Calculated properties

At the GFN1-xTB (tight binding) level, ordered Mo<sub>0.25</sub>W<sub>0.75</sub>S<sub>1.5</sub>Se<sub>0.5</sub> (space group Cm) (under uniaxial strain of +0.8% in the [001] direction) (remark: doubtful) shows an electron effective mass of 0.93 electron masses.
According to GGA-PBEsol, ordered In<sub>0.5</sub>Sc<sub>0.5</sub>N (space group R3m) has an electron effective mass of 0.20 electron masses.
At the GGA-PBEsol level, YLuO3 (space group P3m1) shows an electron effective mass of 0.80 electron masses.
According to GGA-PBE, PbFe2ZrO6 (space group R3) (remark: doubtful) has an electron effective mass of 7.73 electron masses.
At the r²SCAN level, LiSbOSe (space group R3m) (constrained to the LiSbOS lattice) shows an electron effective mass of 0.41 electron masses.
According to GGA-PBE, CrMoO6 (space group P21/m) has an electron effective mass of 1.65 electron masses.
According to PBE+D3(BJ), MgSnO<sub>2</sub> (space group Imma) (under uniaxial strain of -3.6% in the [010] direction) has an electron effective mass of 0.32 electron masses.
According to LDA, Se<sub>5</sub>Te (space group C2) (remark: doubtful: the gap is so narrow that the bands may be inverted) has an electron effective mass of 0.06 electron masses.
At the GGA-PBEsol level, ordered Hf<sub>0.25</sub>Zr<sub>0.5</sub>Ti<sub>0.25</sub>O<sub>2</sub> (space group P2) shows an electron effective mass of 0.82 electron masses.
According to GGA-PBEsol, K2MnS2 (space group Ibam) (+0.8% uniaxial strain along [100]) has an electron effective mass of 4.01 electron masses.
At the GGA-PBE level, ordered Cd<sub>0.25</sub>Zn<sub>0.75</sub>O (space group Amm2) (biaxially strained by -1% in the (001) plane) (remark: doubtful: the gap is so narrow that the bands may be inverted) shows an electron effective mass of 0.06 electron masses.
According to GGA-PBEsol, TiO<sub>2</sub>(B) (space group C2/m) (biaxially strained by +1.6% in the (001) plane) (remark: doubtful) has an electron effective mass of 2.40 electron masses. As measured, unstrained TiO2 (anatase, I41/amd) has an electron mass of 1 m_e (smallest effective mass, slightly oxygen-deficient).
According to LDA, Ge<sub>2</sub>SbInS<sub>5</sub> (space group P3m1) (remark: doubtful) has an electron effective mass of 0.73 electron masses.
According to r²SCAN, Na<sub>2</sub>SO<sub>4</sub>-V has an electron effective mass of 0.53 electron masses.
At the rev-vdW-DF2 level, ordered GeS<sub>0.25</sub>Se<sub>0.5</sub>Te<sub>0.25</sub> (space group Pm) (remark: doubtful) shows an electron effective mass of 0.25 electron masses.
According to r²SCAN, GeSi<sub>2</sub>O<sub>6</sub> (space group C2/c) (constrained to the SnSi<sub>2</sub>O<sub>6</sub> lattice) has an electron effective mass of 0.54 electron masses.